Calculated properties

Calculations on the first transition state in the aqueous cleavage of the Si-O bond of SiF3-OSn(OH)3 (a cluster model of a silicate of Sn) by HF with H3O⁺ (3 further explicit waters, etchant at 1 mol/L, its parts already together, associative path; at this point: Si-F forms and H transfer) with ωB97M-V/SMD//B3LYP-D4 yield a WBI of the Si–O bond to the leaving group of 0.85, an IAO net charge q(Si) of the central atom of 2.06 e, an IAO atomic charge on the departing O atom of -1.03 e and a Wiberg index of the developing Si···F bond of 0.20.

With ωB97M-V/SMD//B3LYP-D4, we obtain for the fourth transition state in the aqueous cleavage of the Si-O bond of Si(C6H5)(OH)2-OSiH3 (a cluster model of a low-k film or a silane's monolayer) by HF with H3O⁺ (3 further explicit waters, etchant at 1 mol/L, its parts already together, associative path; at this point: Si-O breaks) a WBI of the Si–O bond to the leaving group of 0.18, an IAO net charge q(Si) of the central atom of 1.86 e and an IAO atomic charge on the departing O atom of -0.87 e.

Calculations on the second transition state in the aqueous cleavage of the Si-O bond of Si(OH)3-OB(OH)3⁻ (a cluster model of borosilicate glass) by HO2⁻ (keeping its O-O bond) (3 further explicit waters, etchant at 1 mol/L, associative path; at this point: Si-O breaks and 2 H transfers) with ωB97M-V/SMD//B3LYP-D4 (remark: continuum solvation is poor at so high a charge) yield a WBI of the Si–O bond to the leaving group of 0.32, an IAO net charge q(Si) of the central atom of 1.84 e and an IAO atomic charge on the departing O atom of -0.75 e.

With ωB97M-V/SMD//B3LYP-D4, we obtain for the intermediate in the aqueous cleavage of the Si-O bond of Si(CF3)(OH)2-OSiH3 (a cluster model of a low-k film or a silane's monolayer) by OH⁻ (3 further explicit waters, etchant at 1 mol/L, associative path; at this point: adduct) a WBI of the Si–O bond to the leaving group of 0.53, an IAO net charge q(Si) of the central atom of 1.73 e and an IAO atomic charge on the departing O atom of -1.02 e.

With ωB97M-V/SMD//B3LYP-D4, we obtain for the third intermediate in the aqueous cleavage of the Si-O bond of SiF-O at a corner of the prism Si6O9, on the edge between its two triangles, whose other corners bear H (a cluster model of SiO2) by HF2⁻ (3 further explicit waters, etchant at 1 mol/L, associative path; at this point: adduct) a WBI of the Si–O bond to the leaving group of 0.30, an IAO net charge q(Si) of the central atom of 1.94 e and an IAO atomic charge on the departing O atom of -0.85 e.

With ωB97M-V/SMD//B3LYP-D4, we obtain for the intermediate in the aqueous cleavage of the Si-O bond of Si(CH3)(OH)2-OSiH3 (a cluster model of a low-k organosilicate) by H3PO4 (6 further explicit waters, etchant at 1 mol/L, associative path; at this point: adduct) (remark: a structure keeps a stray imaginary mode) a WBI of the Si–O bond to the leaving group of 0.30, an IAO net charge q(Si) of the central atom of 1.77 e and an IAO atomic charge on the departing O atom of -0.85 e.

Calculations on the second transition state in the aqueous cleavage of the Si-O bond of Si(CH2CH2CF3)(OH)2-OSiH3 (a cluster model of a low-k film or a silane's monolayer) by water (3 further explicit waters, in pure water, associative path; at this point: Si-O breaks and H transfer) with ωB97M-V/SMD//B3LYP-D4 yield a WBI of the Si–O bond to the leaving group of 0.41, an IAO net charge q(Si) of the central atom of 1.78 e and an IAO atomic charge on the departing O atom of -0.94 e.

With ωB97M-V/SMD//B3LYP-D4, we obtain for the first intermediate in the aqueous cleavage of the Si-O bond of Si(OSiH3)3-OH (a cluster model of SiO2) by water (helped by H2PO4⁻) (3 further explicit waters, etchant at 1 mol/L, associative path; at this point: adduct) a WBI of the Si–O bond to the leaving group of 0.66, an IAO net charge q(Si) of the central atom of 1.87 e and an IAO atomic charge on the departing O atom of -0.84 e.

Calculations on the third intermediate in the aqueous cleavage of the Si-O bond of Si(OH)3-OB(OH)3⁻ (a cluster model of borosilicate glass) by HF with HCl (3 further explicit waters, etchant at 1 mol/L, its parts already together, associative path; at this point: adduct) with ωB97M-V/SMD//B3LYP-D4 yield a WBI of the Si–O bond to the leaving group of 0.45, an IAO net charge q(Si) of the central atom of 1.94 e, an IAO atomic charge on the departing O atom of -0.75 e and a bond order (Wiberg) of the new Si–F linkage of 0.53.

Calculations on transition state 3 in the aqueous-phase Si–O scission of the SiO2 model cluster Si(OH)2F-OSi(OH)3 by HF (2 further explicit waters, etchant at 1 mol/L, associative path; at this point: Si-O breaks) with ωB97M-V/SMD//B3LYP-D4 yield a WBI of the Si–O bond to the leaving group of 0.26, an IAO net charge q(Si) of the central atom of 2.00 e and an IAO atomic charge on the departing O atom of -0.87 e.

Calculations on transition state 2 of the Si(OSiH3)F2-OSiH3 + OH⁻ reaction in aqueous solution (Si–O scission, cluster model of SiO2) (no further explicit waters, etchant at 1 mol/L, associative path; at this point: Si-O breaks and H transfer) with ωB97M-V/SMD//B3LYP-D4 yield a WBI of the Si–O bond to the leaving group of 0.11, an IAO net charge q(Si) of the central atom of 2.03 e and an IAO atomic charge on the departing O atom of -1.11 e.

Calculations on the third transition state in the aqueous cleavage of the Si-O bond of SiF3-OGa(OH)2(H2O) (a cluster model of a silicate of Ga) by H3PO4 (3 further explicit waters, etchant at 1 mol/L, associative path; at this point: Si-O forms) with ωB97M-V/SMD//B3LYP-D4 yield a WBI of the Si–O bond to the leaving group of 0.51, an IAO net charge q(Si) of the central atom of 2.03 e, an IAO atomic charge on the departing O atom of -0.84 e and a Wiberg index of the developing Si···O bond of 0.04.

With ωB97M-V/SMD//B3LYP-D4, we obtain for the third intermediate in the aqueous cleavage of the Si-O bond of SiF3-OSi(OH)3 (a cluster model of SiO2) by HF2⁻ (4 further explicit waters, etchant at 1 mol/L, associative path; at this point: adduct) a WBI of the Si–O bond to the leaving group of 0.37, an IAO net charge q(Si) of the central atom of 2.01 e and an IAO atomic charge on the departing O atom of -0.86 e.

With ωB97M-V/SMD//B3LYP-D4, we obtain for TS2 of the aqueous Si(GeH3)3-OH + F⁻ reaction (Si–O cleavage, cluster model of SiGe) (3 further explicit waters, etchant at 1 mol/L, associative path; at this point: Si-O breaks and 2 H transfers) a WBI of the Si–O bond to the leaving group of 0.14, an IAO net charge q(Si) of the central atom of 0.66 e and an IAO atomic charge on the departing O atom of -0.81 e.

With ωB97M-V/SMD//B3LYP-D4, we obtain for the first transition state in the aqueous cleavage of the Si-O bond of Si(OH)3-OGe(OH)3 (a cluster model of SiGe's oxide) by two HF (3 further explicit waters, etchant at 1 mol/L, its parts already together, associative path; at this point: Si-F forms) a WBI of the Si–O bond to the leaving group of 0.71, an IAO net charge q(Si) of the central atom of 1.91 e, an IAO atomic charge on the departing O atom of -0.97 e and a Wiberg index of the developing Si···F bond of 0.23.

With ωB97M-V/SMD//B3LYP-D4, we obtain for transition state 3 in the aqueous-phase Si–O scission of the SiO2 model cluster Si(OH)3-OSi(OH)3 by H3PO4 (1 further explicit water, etchant at 1 mol/L, associative path; at this point: Si-O breaks) a WBI of the Si–O bond to the leaving group of 0.23, an IAO net charge q(Si) of the central atom of 1.92 e and an IAO atomic charge on the departing O atom of -0.87 e.

Calculations on the second transition state in the aqueous cleavage of the Si-O bond of SiH3-OH by water (helped by H3PO4) (3 further explicit waters, etchant at 1 mol/L, associative path; at this point: Si-O breaks and H transfer) with ωB97M-V/SMD//B3LYP-D4 yield a WBI of the Si–O bond to the leaving group of 0.32, an IAO net charge q(Si) of the central atom of 0.99 e and an IAO atomic charge on the departing O atom of -0.72 e.

Calculations on IM3 in the aqueous-phase attack of HF on the Si-O bond of SiF3-OSi(OH)3 (SiO2 cluster model) (4 further explicit waters, etchant at 1 mol/L, associative path; at this point: adduct) with ωB97M-V/SMD//B3LYP-D4 yield a WBI of the Si–O bond to the leaving group of 0.38, an IAO net charge q(Si) of the central atom of 2.00 e and an IAO atomic charge on the departing O atom of -0.86 e.

Calculations on the first transition state in the aqueous cleavage of the Si-O bond of Si(CH2CH2CF3)(OH)2-OSiH3 (a cluster model of a low-k film or a silane's monolayer) by OH⁻ (3 further explicit waters, etchant at 1 mol/L, associative path; at this point: Si-O forms) with ωB97M-V/SMD//B3LYP-D4 yield a WBI of the Si–O bond to the leaving group of 0.64, an IAO net charge q(Si) of the central atom of 1.80 e, an IAO atomic charge on the departing O atom of -1.03 e and a Wiberg index of the developing Si···O bond of 0.20.

With ωB97M-V/SMD//B3LYP-D4, we obtain for the TS2 structure on the Si–O cleavage pathway of Si(OH)2F-OSiH3 (a molecular model of SiO2) reacting with H3PO4 in water (4 further explicit waters, etchant at 1 mol/L, associative path; at this point: Si-O breaks and H transfer) a WBI of the Si–O bond to the leaving group of 0.20, an IAO net charge q(Si) of the central atom of 1.96 e and an IAO atomic charge on the departing O atom of -0.89 e.

Calculations on the second transition state in the aqueous cleavage of the Si-O bond of Si(OSiH3)F2-OSiH3 (a cluster model of SiO2) by F⁻ (4 further explicit waters, etchant at 1 mol/L, associative path; at this point: Si-O forms) with ωB97M-V/SMD//B3LYP-D4 yield a WBI of the Si–O bond to the leaving group of 0.61, an IAO net charge q(Si) of the central atom of 1.97 e, an IAO atomic charge on the departing O atom of -1.00 e and a Wiberg index of the developing Si···O bond of 0.07.

With ωB97M-V/SMD//B3LYP-D4, we obtain for the intermediate in the aqueous cleavage of the Si-O bond of Si(OSiH3)(OH)2-OSiH3 (a cluster model of SiO2) by H3PO4 (no further explicit waters, etchant at 1 mol/L, associative path; at this point: adduct) a WBI of the Si–O bond to the leaving group of 0.31, an IAO net charge q(Si) of the central atom of 1.90 e and an IAO atomic charge on the departing O atom of -0.81 e.

With ωB97M-V/SMD//B3LYP-D4, we obtain for the intermediate in the aqueous cleavage of the Si-O bond of Si(OH)2-O in the ring Si(OH)2O(SiH2O)4 (a cluster model of SiO2) by H2F3⁻ (3 further explicit waters, etchant at 1 mol/L, associative path; at this point: adduct) a WBI of the Si–O bond to the leaving group of 0.58, an IAO net charge q(Si) of the central atom of 1.89 e, an IAO atomic charge on the departing O atom of -1.03 e and a bond order (Wiberg) of the new Si–F linkage of 0.41.

With ωB97M-V/SMD//B3LYP-D4, we obtain for the intermediate in the aqueous cleavage of the Si-O bond of Si(OH)-O at a corner of the cube Si8O12, whose other corners bear H (a cluster model of SiO2) by water (helped by H3PO4) (3 further explicit waters, etchant at 1 mol/L, associative path; at this point: adduct) a WBI of the Si–O bond to the leaving group of 0.50, an IAO net charge q(Si) of the central atom of 1.86 e and an IAO atomic charge on the departing O atom of -1.00 e.